Simulation summary

When palladium dinitrate (P2_1/c) is calculated with r2SCAN+rVV10, the rms displacement along one axis at 298 K (Pd) is 0.109 Å, the rms displacement along one axis at 298 K (N) is 0.115 Å and the rms displacement along one axis at 298 K (O) is 0.135 Å.
We ran DFT-r2SCAN on half-Heusler ZrRhBi and found that its rms displacement along one axis at 298 K (Zr) is 0.068 Å, its rms displacement along one axis at 298 K (Rh) is 0.070 Å and its rms displacement along one axis at 298 K (Bi) is 0.069 Å.
We ran r2SCAN+rVV10 on beta-AgI (P63mc) and found that its rms displacement along one axis at 298 K (Ag) is 0.285 Å and its rms displacement along one axis at 298 K (I) is 0.235 Å.
We ran DFT-r2SCAN on ordered Ga1.5Al0.5O3 (R-3) and found that its rms displacement along one axis at 298 K (Ga) is 0.058 Å, its rms displacement along one axis at 298 K (Al) is 0.059 Å and its rms displacement along one axis at 298 K (O) is 0.063 Å.
We ran DFT-r2SCAN on ordered Mg0.5Zn0.5Se0.5S0.5 (P3m1) and found that its rms displacement along one axis at 298 K (Mg) is 0.116 Å, its rms displacement along one axis at 298 K (Zn) is 0.114 Å, its rms displacement along one axis at 298 K (Se) is 0.107 Å and its rms displacement along one axis at 298 K (S) is 0.099 Å.
When NaSmTe2 (R-3m) is calculated with r2SCAN+rVV10, the rms displacement along one axis at 298 K (Na) is 0.156 Å, the rms displacement along one axis at 298 K (Sm) is 0.108 Å and the rms displacement along one axis at 298 K (Te) is 0.106 Å.
We ran r2SCAN+U on Rb2CoF6 (Fm-3m) and found that its rms displacement along one axis at 298 K (Rb) is 0.144 Å, its rms displacement along one axis at 298 K (Co) is 0.123 Å and its rms displacement along one axis at 298 K (F) is 0.155 Å.
We ran DFT-r2SCAN on ordered Ba0.5Ca1.5Ge (Pmc2_1) and found that its rms displacement along one axis at 298 K (Ba) is 0.120 Å, its rms displacement along one axis at 298 K (Ca) is 0.130 Å and its rms displacement along one axis at 298 K (Ge) is 0.114 Å.
We ran DFT-r2SCAN on sodium octafluoroprotactinate(V) (I4/mmm) and found that its rms displacement along one axis at 298 K (Na) is 0.122 Å, its rms displacement along one axis at 298 K (Pa) is 0.082 Å and its rms displacement along one axis at 298 K (F) is 0.125 Å.
When SrTi(PO4)2 (C2/c) is calculated with DFT-r2SCAN, the rms displacement along one axis at 298 K (Sr) is 0.096 Å, the rms displacement along one axis at 298 K (Ti) is 0.072 Å, the rms displacement along one axis at 298 K (P) is 0.072 Å and the rms displacement along one axis at 298 K (O) is 0.096 Å.
We ran DFT-r2SCAN on Ca(OH)2 (P21/c) and found that its rms displacement along one axis at 298 K (Ca) is 0.088 Å, its rms displacement along one axis at 298 K (O) is 0.103 Å and its rms displacement along one axis at 298 K (H) is 0.165 Å.
We ran DFT-r2SCAN on MnCoRhGa (F-43m) and found that its rms displacement along one axis at 298 K (Mn) is 0.068 Å, its rms displacement along one axis at 298 K (Co) is 0.071 Å, its rms displacement along one axis at 298 K (Rh) is 0.066 Å and its rms displacement along one axis at 298 K (Ga) is 0.071 Å.